Computed values

PtNi₃Ge₂ (P4mm) by PET-OMat-S (machine-learned potential) → elastic stiffness coefficient c44 8.61 GPa, Poisson's ratio (Voigt–Reuss–Hill average) 0.432
ordered Sc₀.₈₇₅Ga₀.₁₂₅N (P4/mmm) by PET-OMAD-S (machine-learned potential) → elastic stiffness coefficient c44 162.3 GPa, Poisson's ratio (Voigt–Reuss–Hill average) 0.179, longitudinal wave speed c_L in a polycrystal 9.231 km s⁻¹, polycrystalline shear wave velocity 5.772 km s⁻¹, Θ_D (elastic) 852.2 K
BaMg₂P₂O₈ (P-3) by MACE-MPA-0 (machine-learned potential) → elastic stiffness coefficient c44 21.58 GPa, Poisson's ratio (Voigt–Reuss–Hill average) 0.326, longitudinal wave speed c_L in a polycrystal 5.639 km s⁻¹, polycrystalline shear wave velocity 2.864 km s⁻¹, Θ_D (elastic) 380.2 K
CsInF₂Cl₂ (P4/mmm) by PET-MAD-S 1.6 (machine-learned potential) → elastic stiffness coefficient c44 13.11 GPa, Poisson's ratio (Voigt–Reuss–Hill average) 0.304, longitudinal wave speed c_L in a polycrystal 4.179 km s⁻¹, polycrystalline shear wave velocity 2.218 km s⁻¹, Θ_D (elastic) 251.3 K
BaAu₅Zn (I-4m2) by PET-OMat-S (machine-learned potential) → elastic stiffness coefficient c44 19.49 GPa, Poisson's ratio (Voigt–Reuss–Hill average) 0.408
Cs2Be2PAs (P-6m2) by DFT-PBEsol → elastic stiffness coefficient c44 19.59 GPa, Poisson's ratio (Voigt–Reuss–Hill average) 0.203, longitudinal wave speed c_L in a polycrystal 4.360 km s⁻¹, polycrystalline shear wave velocity 2.660 km s⁻¹, Θ_D (elastic) 300.8 K
LuRhF₆ (R-3) by SevenNet-0 (machine-learned potential) → elastic stiffness coefficient c44 33.32 GPa, Poisson's ratio (Voigt–Reuss–Hill average) 0.159, longitudinal wave speed c_L in a polycrystal 3.131 km s⁻¹, polycrystalline shear wave velocity 1.993 km s⁻¹, Θ_D (elastic) 263.5 K
SrCu₂SiSe₄ (I-42m) by MACE-MPA-0 (machine-learned potential) → elastic stiffness coefficient c44 14.19 GPa, Poisson's ratio (Voigt–Reuss–Hill average) 0.362, longitudinal wave speed c_L in a polycrystal 3.550 km s⁻¹, polycrystalline shear wave velocity 1.653 km s⁻¹, Θ_D (elastic) 195.0 K
KNa₂As (Fm-3m) by DFT-HSE06 → elastic stiffness coefficient c44 16.52 GPa, Poisson's ratio (Voigt–Reuss–Hill average) 0.248, longitudinal wave speed c_L in a polycrystal 4.037 km s⁻¹, polycrystalline shear wave velocity 2.338 km s⁻¹, Θ_D (elastic) 264.7 K
YInN₂ (P3m1) by PET-OMat-S (machine-learned potential) → elastic stiffness coefficient c44 42.78 GPa, Poisson's ratio (Voigt–Reuss–Hill average) 0.343, longitudinal wave speed c_L in a polycrystal 5.300 km s⁻¹, polycrystalline shear wave velocity 2.594 km s⁻¹, Θ_D (elastic) 336.3 K
Y₄Te₃ (R-3m) by PET-OMAD-S (machine-learned potential) → elastic stiffness coefficient c44 42.86 GPa, Poisson's ratio (Voigt–Reuss–Hill average) 0.306, longitudinal wave speed c_L in a polycrystal 3.952 km s⁻¹, polycrystalline shear wave velocity 2.090 km s⁻¹, Θ_D (elastic) 225.7 K
HfPdZn₂ (F-43m) by HSE12 → elastic stiffness coefficient c44 65.84 GPa, Poisson's ratio (Voigt–Reuss–Hill average) 0.383
TiIrRhCu (F-43m) by DFT-PBEsol → elastic stiffness coefficient c44 127.1 GPa, Poisson's ratio (Voigt–Reuss–Hill average) 0.378
ordered Cd₀.₈Hg₀.₂Te (I-4m2) by PET-OMat-S (machine-learned potential) → elastic stiffness coefficient c44 18.36 GPa, Poisson's ratio (Voigt–Reuss–Hill average) 0.332, longitudinal wave speed c_L in a polycrystal 2.935 km s⁻¹, polycrystalline shear wave velocity 1.472 km s⁻¹, Θ_D (elastic) 148.2 K
rubidium dichloroiodate (RbICl₂) (P6₃/mmc) by GAM → elastic stiffness coefficient c44 -1.06 GPa
KTlH₂F₄ (I422) by PET-MAD-S 1.6 (machine-learned potential) → elastic stiffness coefficient c44 7.25 GPa, Poisson's ratio (Voigt–Reuss–Hill average) 0.353, longitudinal wave speed c_L in a polycrystal 3.148 km s⁻¹, polycrystalline shear wave velocity 1.499 km s⁻¹, Θ_D (elastic) 206.3 K
Rb₂GaF₅ (P4/mmm) by PET-MAD-S 1.6 (machine-learned potential) → elastic stiffness coefficient c44 14.55 GPa, Poisson's ratio (Voigt–Reuss–Hill average) 0.253, longitudinal wave speed c_L in a polycrystal 3.746 km s⁻¹, polycrystalline shear wave velocity 2.154 km s⁻¹, Θ_D (elastic) 268.8 K
Ga₇AlN₄P₄ (P3m1) by PET-OMat-S (machine-learned potential) → elastic stiffness coefficient c44 50.49 GPa, Poisson's ratio (Voigt–Reuss–Hill average) 0.259, Vickers hardness H_V from an empirical formula 8.757 GPa, longitudinal wave speed c_L in a polycrystal 6.265 km s⁻¹, polycrystalline shear wave velocity 3.575 km s⁻¹, Θ_D (elastic) 470.4 K
TiIrAgAl₆ (P4mm) by PET-OMat-S (machine-learned potential) → elastic stiffness coefficient c44 27.85 GPa, Poisson's ratio (Voigt–Reuss–Hill average) 0.345, longitudinal wave speed c_L in a polycrystal 5.157 km s⁻¹, polycrystalline shear wave velocity 2.511 km s⁻¹, Θ_D (elastic) 316.4 K
RbCrS₂ (R3m) by SevenNet-l3i5 (machine-learned potential) → elastic stiffness coefficient c44 25.77 GPa, Poisson's ratio (Voigt–Reuss–Hill average) 0.264, longitudinal wave speed c_L in a polycrystal 4.877 km s⁻¹, polycrystalline shear wave velocity 2.761 km s⁻¹, Θ_D (elastic) 326.6 K
HfVAl₆ (P4/mmm) by PET-MAD-S 1.6 (machine-learned potential) → elastic stiffness coefficient c44 102.4 GPa, Poisson's ratio (Voigt–Reuss–Hill average) 0.167, longitudinal wave speed c_L in a polycrystal 6.991 km s⁻¹, polycrystalline shear wave velocity 4.419 km s⁻¹, Θ_D (elastic) 577.8 K
GaAl₂As₃ (P31m) by PET-MAD-S 1.6 (machine-learned potential) → elastic stiffness coefficient c44 32.01 GPa, Poisson's ratio (Voigt–Reuss–Hill average) 0.255, Vickers hardness H_V from an empirical formula 5.989 GPa, longitudinal wave speed c_L in a polycrystal 5.357 km s⁻¹, polycrystalline shear wave velocity 3.070 km s⁻¹, Θ_D (elastic) 357.5 K
Ni₂CuAl₃ (P-3m1) by MACE-MPA-0 (machine-learned potential) → elastic stiffness coefficient c44 51.14 GPa, Poisson's ratio (Voigt–Reuss–Hill average) 0.339, longitudinal wave speed c_L in a polycrystal 6.304 km s⁻¹, polycrystalline shear wave velocity 3.114 km s⁻¹, Θ_D (elastic) 451.0 K
half-Heusler ZrRuTe by DFT-PBEsol → elastic stiffness coefficient c44 64.78 GPa, Poisson's ratio (Voigt–Reuss–Hill average) 0.312, longitudinal wave speed c_L in a polycrystal 5.325 km s⁻¹, polycrystalline shear wave velocity 2.782 km s⁻¹, Θ_D (elastic) 339.1 K
Hf₃Ir₂Cu (P4/mmm) by SevenNet-l3i5 (machine-learned potential) (remark: doubtful: it relaxed to a cell whose proportions differ from the given one's by over 8%) → elastic stiffness coefficient c44 48.22 GPa, Poisson's ratio (Voigt–Reuss–Hill average) 0.415, longitudinal wave speed c_L in a polycrystal 3.632 km s⁻¹, polycrystalline shear wave velocity 1.384 km s⁻¹, Θ_D (elastic) 180.4 K
Sc₄Au₆CuPd (I4mm) by SevenNet-0 (machine-learned potential) → elastic stiffness coefficient c44 25.63 GPa, Poisson's ratio (Voigt–Reuss–Hill average) 0.401, longitudinal wave speed c_L in a polycrystal 3.574 km s⁻¹, polycrystalline shear wave velocity 1.455 km s⁻¹, Θ_D (elastic) 186.4 K
WCuAl₄ (I4/mmm) by PET-MAD-S 1.6 (machine-learned potential) → elastic stiffness coefficient c44 75.36 GPa, Poisson's ratio (Voigt–Reuss–Hill average) 0.277, longitudinal wave speed c_L in a polycrystal 5.593 km s⁻¹, polycrystalline shear wave velocity 3.105 km s⁻¹, Θ_D (elastic) 396.0 K
YPdSi2 (R-3m) by MACE-MPA-0 (machine-learned potential) → elastic stiffness coefficient c44 69.27 GPa, Poisson's ratio (Voigt–Reuss–Hill average) 0.310, longitudinal wave speed c_L in a polycrystal 5.800 km s⁻¹, polycrystalline shear wave velocity 3.042 km s⁻¹, Θ_D (elastic) 386.1 K
TiZrMo₂Si₂ (I4mm) by MACE-MPA-0 (machine-learned potential) → elastic stiffness coefficient c44 92.11 GPa, Poisson's ratio (Voigt–Reuss–Hill average) 0.368
RhCoAl₂ (Fm-3m) by BEEF-vdW → elastic stiffness coefficient c44 116.7 GPa, Poisson's ratio (Voigt–Reuss–Hill average) 0.283, longitudinal wave speed c_L in a polycrystal 6.569 km s⁻¹, polycrystalline shear wave velocity 3.613 km s⁻¹, Θ_D (elastic) 513.7 K
TaV₅Rh₂ (P-4m2) by MACE-MPA-0 (machine-learned potential) → elastic stiffness coefficient c44 83.85 GPa, Poisson's ratio (Voigt–Reuss–Hill average) 0.316, longitudinal wave speed c_L in a polycrystal 5.811 km s⁻¹, polycrystalline shear wave velocity 3.017 km s⁻¹, Θ_D (elastic) 415.1 K
Sc₆ZnGeN₈ (P-42m) by PET-OMAD-S (machine-learned potential) → elastic stiffness coefficient c44 58.41 GPa, Poisson's ratio (Voigt–Reuss–Hill average) 0.358, longitudinal wave speed c_L in a polycrystal 7.140 km s⁻¹, polycrystalline shear wave velocity 3.354 km s⁻¹, Θ_D (elastic) 472.2 K